Task: estimate the BEEF-vdW result for tetragonal YNbO$_{4}$.
Answer: formation enthalpy -3.3 eV per atom

Task: estimate the PET-MAD-S 1.6+D3(BJ) (machine-learned potential) result for PoSe$_{2}$ (C2/m).
Answer: largest normal-mode wavenumber at the simulation cell's Brillouin-zone center 198.6 cm^-1

Task: estimate the DFT (PBEsol) result for In$_{4}$Bi$_{3}$SbS$_{12}$ (Pm).
Answer: atomic volume 23 A^3/atom

Q: What does DFT (PBEsol) give for Sc$_{6}$AgAuIn$_{4}$ (I4/mmm)?
A: The formation enthalpy is -0.5 eV per atom.

Task: estimate the DFT-LDA result for CdGaAlSTe3 (P1) (remark: doubtful: it includes the strain energy of another functional's geometry).
Answer: formation enthalpy -0.5 eV per atom

Q: What does DFT (PBEsol) give for Zr$_{2}$Co$_{3}$Al (R-3m)?
A: The atomic volume is 14 A^3/atom.

Task: estimate the r2SCAN meta-GGA result for WGe (P2$_{1}$3) (uniaxial strain ε = -3% along [111]).
Answer: average DOS within approximately ±0.2 eV of the Fermi level 0.573 states/eV per atom, strain energy 14.63 meV atom⁻¹ and uniaxial normal stress (compression negative) -10.15 GPa

Task: estimate the PET-MAD-S 1.6 (machine-learned potential) result for CsCl-type SrTe (Pm-3m).
Answer: E − E$_{rocksalt}$ 268.7 meV atom⁻¹

Q: What does PET-MAD-S 1.6 (machine-learned potential) give for fergusonite LuNbO$_{4}$ (-1% biaxial strain parallel to (001)) (remark: without LO-TO splitting)?
A: The highest phonon wavenumber at q = 0 (without LO–TO splitting) is 792 cm^-1.

Q: What does r2SCAN meta-GGA give for Cs2Li2Cd2TeSe3 (C2)?
A: The formation enthalpy is -1.2 eV per atom.

Task: estimate the r²SCAN+D3(BJ) result for ZnSnF$_{6}$ (R-3) (-3% biaxial strain parallel to (0001)).
Answer: one-third of the trace of the high-frequency dielectric tensor 2.301, static refractive index n(0) averaged over directions 1.517 and birefringence Δn (n$_{e}$ − n$_{o}$) 0.020

Q: What does DFT (PBEsol) give for Fr$_{2}$TlInCl$_{6}$ (Fm-3m)?
A: The softest optical mode frequency at q = 0 (negative if unstable) is -27.66 cm^-1, the one-third of the trace of the high-frequency dielectric tensor is 3.562, the static refractive index n(0) averaged over directions is 1.887 and the birefringence Δn (n$_{e}$ − n$_{o}$) is 0.000.